alpha-Al₂O₃, Fe_Al center, charge +1, spin 1, about C1 symmetry, nucleus: Fe with 6 O at 1.84 to 1.92 Å, part of the defect and with the most spin
functional: DD-PBE0 on HSE06 geometries
remark: transition-metal guests' couplings missed their lab check; the orbital term is left out, and may be large
A_iso(⁵⁷Fe): -14.5 MHz
iron-57 axial hyperfine constant (A∥ − A_iso)/2: 13.2 MHz

Si, Zn_Si-Feᵢ pair, charge -1, spin 3/2, about C3v symmetry, nucleus: Fe with 1 Zn at 2.46 Å and 9 Si at 2.46 to 2.81 Å, part of the defect and with the most spin
functional: DFT-HSE06
remark: transition-metal guests' couplings missed their lab check; the orbital term is left out, and may be large
A_iso(⁵⁷Fe): -14.0 MHz
iron-57 axial hyperfine constant (A∥ − A_iso)/2: 3.49 MHz